- hexagonal TaMoRu3Ag3 (space group No. 187): r2SCAN formation energy 0.32 eV per atom
- tetragonal PbBe4SSe4 (space group No. 119): EV93 (remark: doubtful) electron effective mass 1.90 electron masses
- rhombohedral Cd5ZnSSe5 (space group No. 146), under biaxial strain of -1% in the (0001) plane: PBEsol (remark: without LO-TO splitting) highest zone-center phonon 275 cm⁻¹
- SnGe (space group C2/m), at 2 GPa: PBEsol lowest optical phonon at the zone centre (negative if imaginary) 36.89 cm⁻¹
- C54 TiSi2, under biaxial strain of -3.6% in the (001) plane: MS-PBEl density of states within about 0.2 eV of the Fermi level 0.348 states/eV per atom, energy relative to the unstrained cell 42.64 meV/atom, mean in-plane stress, positive in tension -14.77 GPa
- triclinic BaSrB2Se5 (space group No. 1): MACE-MPA-0 (machine-learned potential) bulk modulus 18 GPa
- Rb2PtSe2 (space group Immm), +1.2% biaxial strain in the (100) plane: PET-OMat-S (machine-learned potential) (remark: without LO-TO splitting) highest zone-center phonon 203 cm⁻¹
- tetragonal Ag2Al (space group No. 139): r2SCAN lowest optical phonon at the zone centre (negative if imaginary) 123.9 cm⁻¹
- AgGaTe2 (space group I-42d), -1.5% uniaxial strain along [110]: HSE06 theoretical band gap 1.22 eV; vs measured: unstrained AgGaTe2 (chalcopyrite, I-42d): band gap 1.32 eV (298 K, direct)
- tetragonal ZrMoN (space group No. 129), pressurized to 4 GPa: HSE06 lowest optical phonon at the zone centre (negative if imaginary) 143.5 cm⁻¹
- Mg2SeTe (space group R3m), -1.2% biaxial strain in the (0001) plane: HSE12 volume 29.2 Å³ per atom
- monoclinic Sn5Se3Te2 (space group No. 12): r2SCAN formation energy -0.34 eV per atom
- orthorhombic Ir6Zn3ZrAl2 (space group No. 71), under biaxial strain of -1.5% in the (100) plane: r2SCAN (remark: without LO-TO splitting) highest zone-center phonon 358 cm⁻¹
- cubic Lu2B (space group No. 225): PBEsol formation energy 0.00 eV per atom
- trigonal HfRuI6 (space group No. 162), under biaxial strain of +0.75% in the (0001) plane: PET-MAD-S 1.6+D3(BJ) (machine-learned potential) volume 35.3 Å³ per atom
- trigonal CsNaSeF6 (space group No. 149): PET-MAD-S 1.6 (machine-learned potential) volume 20.2 Å³ per atom